Computed values

scalar-relativistic r2SCAN gives an isolated system of one neutral copper atom and one neutral indium atom (lowest state identified, spin-unrestricted SCF) an expectation value of S² (0.7 Å apart) of 2.01, an expectation value of S² (0.8 Å apart) of 2.01, an expectation value of S² (0.9 Å apart) of 2.02, an expectation value of S² (1 Å apart) of 2.02, an expectation value of S² (1.1 Å apart) of 2.04 and an expectation value of S² (1.2 Å apart) of 2.03.

ωB97X-D3(BJ) gives the post-reaction complex of the ligand exchange Rh(CH₂CHCH₂)₃ + SiH(CH₃)₃ → RhH(CH₂CHCH₂)₂ + Si(CH₂CHCH₂)(CH₃)₃ in the gas phase (singlet state) an entropy at 298 K and 1 bar relative to the separated reactants of -178.3 J/(mol K) and a total Hirshfeld charge on the first reactant's atoms of -0.03 e.

r2SCAN+rVV10 predicts that a tetragonal PbTiO₃(001) thin film (space group P4mm) with platinum (001) top and bottom electrodes shorted together (17 cation planes thick, ending in TiO2, fcc Pt strained to fit the film, abrupt single-domain model, with Sn in place of all the outermost cations at its top interface, polarized away from the top interface) (remark: not checked against measurements) has a shift of the top interface's electron barrier from the stoichiometric interface's of -0.11 eV.

r2SCAN+rVV10 predicts that the reaction N-H* + MoO2Cl2 → N-MoO2Cl* + HCl at a full inhibitor layer of benzenethiol (bound by PhSH + NH2* → C6H5S* + NH3; 3.4 per nm²) on a-Si₃N₄ surface bearing 4.3 NH₂ groups and 4.3 NH groups per nm² (1.16 nm² of surface per supercell) (remark: one patch of a glass that a learned potential made; the slab has a lower form) has a Bader charge of the reacting N atom at the transition state of -2.00 e, a Bader charge of the reacting H atom at the transition state of 0.41 e, a Bader charge of the reacting Mo atom at the transition state of 2.49 e and a Bader charge of the reacting Cl atom at the transition state of -0.52 e.

HSE06 on r2SCAN geometries gives an O atom (bonded to 2 In and 2 Zn; 2.81 Å from the defect) at an O vacancy (charge 0; the missing O was bonded to 2 In, 1 Ga and 1 Zn; nearest metals Ga at 1.4 Å, Zn at 1.6 Å, In at 2.5 Å, In at 2.9 Å and Ga at 3.1 Å) in amorphous InGaZnO4 of low density (5.53 g/cm³) (remark: such values missed their lab check; a learned potential made the glass) a quadrupole coupling C_Q of ¹⁷O of -2.34 MHz.

DD-RSH-CAM predicts that the Li interstitial in monoclinic Al₇InN₈ [#8] (chemically ordered alloy) has a distance from the Li atom to its nearest neighbour, N (charge +1) of 1.87 Å.

r2SCAN on r2SCAN+rVV10 geometries predicts that a surface N atom (bonded to 3 H and Al; accepting an H bond from N, donating an H bond to F, donating 2 H bonds to N; level with the adsorbate-free surface's top heavy atom) beside reacted HF (split into F (on Al) and H (on N)) on (3NH₂ + NH₃)/AlN(0001) with one adsorbate on each top-layer Al (surface coverage 1.00 nm⁻²) (remark: the slab has an unscreened polarization field; other products may be lower) has a Bader charge of N (ground state) of -1.52 e and a Bader charge of N (with the core hole, counting its charge) of -1.42 e.

ωB97M-V//ωB97X-D3(BJ) predicts that dissociative ionization of gaseous MnI(CO)₂ by electron impact to give MnI(CO) + CO⁺ + 2 e⁻ (remark: not checked against measurements) has a thermochemical threshold energy at 0 K of 14.86 eV.